Computed values

| formula | space group | system | functional | remark | result |
|---|---|---|---|---|---|
| InGaNAs | P3m1 | (11-20) slab, film 3.8 angstroms in thickness | revPBE | doubtful: it includes the strain energy of another functional's geometry | surface formation energy 0.29 J/m^2 |
| NbSeSBr2 | Cm | - | PBE+D3(BJ) | - | crystallographic density D_x 4.936 g cm⁻³; avg. NN distance r_NN 2.459 angstrom; lattice parameter a 6.563 angstrom; cell length b 11.52 angstrom; length of lattice vector c 6.908 angstrom; ∠(a, c) of the conventional cell 110.4 degrees |
| RuCoNi | P3m1 | (11-20) surface, 3.8 Å film | GGA-PBEsol | - | surface formation energy 2.83 J/m^2 |
| Pt3Se4S2 | R3 | - | PBE+D3(BJ) | doubtful | density of states N(E) averaged over approximately E_F ± 0.2 eV 0.180 states/eV per atom |